Simulation summary

crystal & space group & method & result \\
\hline
PbSnNSb & P3m1 & PET-OMat-S (machine-learned potential) & stiffness matrix element C44 0.82 GPa; VRH Poisson's ratio 0.402 \\
PdGa$_{2}$ & I4/mcm & PET-MAD-S 1.6 (machine-learned potential) & stiffness matrix element C44 34.02 GPa; VRH Poisson's ratio 0.387; isotropic aggregate V$_{P}$ 4.029 km s⁻¹; shear sound speed (polycrystalline) 1.732 km s⁻¹; Θ$_{D}$ (elastic) 230.5 K \\